ordered Cu₃In₀.₅Ga₀.₅ (space group P6̄m2), Pd on the Cu site (Pd_Cu) (site 1 of 2), 1 in 36
functional: DFT-HSE06
DOS within ~0.4 eV of EF: 0.237 states/eV per atom

Hf₂Co₂In intermetallic, (100)-oriented slab, about 7 Å thick (on the ordered crystal's own axes)
functional: DFT-HSE06
calculated band-gap energy: 0.00 eV

titanium cobalt silicide (Ti₂Co₃Si) (space group P6₃/mmc), (101̄0) slab, 4.1 Å film
functional: DFT-r2SCAN
WF: 4.14 eV

Pt2Ge (space group Pnma)
functional: PET-OMat-S (machine-learned potential)
formation energy per atom: -0.35 eV atom⁻¹

stannite CdCu₂SiTe₄, Ge on the Cd site (Ge_Cd), 1 in 4
functional: DFT-PBEsol
ΔE_sub: 1.37 eV

titanium niobium tungsten nitride (TiNbW₄N₆) (space group Pmm2)
functional: AM05
DOS within ~0.4 eV of EF: 0.405 states/eV per atom

CdCs₂SbH (space group P2₁/m)
functional: PET-OMat-S (machine-learned potential)
formation energy per atom: -0.33 eV atom⁻¹

NbNiSi (space group P4/nmm)
functional: DFT-r2SCAN
DOS within ~0.4 eV of EF: 0.662 states/eV per atom

vanadium manganese telluride (VMn₃Te₈) (space group R3̄m)
functional: rVV10
lowest zone-center optical phonon frequency (negative if imaginary): 61.36 1/cm

manganese hafnium arsenide (MnHfAs₂) (space group P3̄m1), Sb on the As site (Sb_As) (next to 3 Hf and 3 Mn), 1 in 16
functional: DFT-PBEsol
DOS within ~0.4 eV of EF: 0.530 states/eV per atom
DOS spin polarization near EF: -6.74 %
net spin magnetic moment per cell: 24.7 μ_B
highest spin moment of any atom: 3.258 μ_B

scandium titanium zinc nitride (Sc₂TiZnN) (space group P4/mmm), neutral N vacancy (V_N), 30-atom cell, from the pure elements
functional: WC
remark: doubtful: it includes the strain energy of another functional's geometry
energy of formation: 5.57 eV

Mg2Y2Cu (space group Ibam), (110) surface, 11.5 Å film
functional: r2SCAN-L
DOS within ~0.2 eV of EF: 1.086 states/eV per atom

Mn₃Pt₂Ni₅ intermetallic (space group Pmmm), (1 1 0) slab, 6.3 Å film
functional: DFT-HSE06
calculated band-gap energy: 0.00 eV

tantalum copper germanide (Ta₅Cu₄Ge₄) (space group I4/m), (1 0 1) slab, 10.3 Å film
functional: HSE12s
calculated band-gap energy: 0.00 eV

(1 0 0) Sc₄SbTe₃ surface (space group I4/mmm), 8.7 Å film
functional: HISS
WF: 3.09 eV

perovskite InLaO₃, Lu on the La site (Lu_La), 1 in 8
functional: DFT-PBEsol
ΔE_sub: 0.33 eV

Sc7Hf2 (space group P-31m), Y substituting for Sc (next to 2 Hf and 10 Sc), 4.76% Y
functional: r2SCAN+rVV10+SOC
DOS within ~0.4 eV of EF: 1.479 states/eV per atom

La2Pt4AlGe3 (space group P-4m2)
functional: DFT-HSE06
DOS within ~0.4 eV of EF: 0.429 states/eV per atom

CoNi₄Cu₃ intermetallic (space group P3m1), Ag on the Cu site (Ag_Cu) (next to 3 Co and 9 Cu), 16.7% Ag
functional: DFT-PBEsol
DOS within ~0.4 eV of EF: 1.132 states/eV per atom
DOS spin polarization near EF: -58.20 %
net spin magnetic moment per cell: 7.699 μ_B
highest spin moment of any atom: 1.736 μ_B

calcium nickel boride (CaNi₄B) (space group P6/mmm), Al on the B site (Al_B), 1 in 6
functional: HISS
DOS within ~0.4 eV of EF: 0.302 states/eV per atom

rubidium chloride (RbCl₃) (space group P1̄)
functional: DFT-PBEsol
formation energy per atom: -1.09 eV atom⁻¹

ordered Ta₀.₃₇₅Nb₀.₆₂₅P (space group Cm), Bi on the P site (Bi_P) (site 4 of 8), 1 in 16
functional: DFT-r2SCAN
cell length a: 15.32 Å
unit-cell parameter b: 3.355 Å
c lattice constant: 11.98 Å
⟨dNN⟩ (dopant site, 6-fold coordination): 2.719 Å
volumetric strain based on volume per atom: 2.636 %

VFePt₂ intermetallic (space group Pmmn)
functional: BEEF-vdW
remark: doubtful
DOS within ~0.2 eV of EF: 0.642 states/eV per atom
DOS spin polarization near EF: -24.83 %
highest spin moment of any atom: 2.686 μ_B

Ca6GeO8 (space group Fm-3m)
functional: DFT-HSE06
cell length a: 9.399 Å

(1 0 0) NbZrNO₃ surface (space group P2₁), 5.0 Å film
functional: DFT-HSE06
E_vac − E_CBM: 4.18 eV

titanium sulfide (TiS₃) (space group P2₁/m), Pt on the S site (Pt_S) (site 1 of 3), 1 in 24
functional: r2SCAN+rVV10
cell length a: 4.920 Å
unit-cell parameter b: 3.407 Å
c lattice constant: 8.900 Å
mean shortest interatomic distance from the doping site: 2.254 Å
volumetric strain based on volume per atom: -1.367 %

U2IrC2 (space group I4/mmm)
functional: optB86b-vdW
DOS within ~0.4 eV of EF: 1.600 states/eV per atom
DOS spin polarization near EF: 36.68 %
highest spin moment of any atom: 0.760 μ_B

Zn₂Ge₂P₃Sb (space group C2)
functional: DFT (LDA)
cell volume per atom: 21.0 Å³/atom

Al₂La₆NO (space group Fm3̄m), Pb on the Al site (Pb_Al), 1 in 8
functional: DFT-r2SCAN
DOS within ~0.4 eV of EF: 0.524 states/eV per atom

LaCoNi intermetallic (space group P6̄m2)
functional: vdW-DF2
DOS within ~0.4 eV of EF: 1.290 states/eV per atom

ordered W₀.₅Mo₀.₅Ru₃ (space group P3̄m1)
functional: PET-OMAD-S (machine-learned potential)
cell volume per atom: 13.8 Å³/atom

Mg₆ZnIn₂ intermetallic (space group P6̄2m), neutral In vacancy (V_In), 27-atom cell
functional: r2SCAN+D3(BJ)
DOS within ~0.4 eV of EF: 0.347 states/eV per atom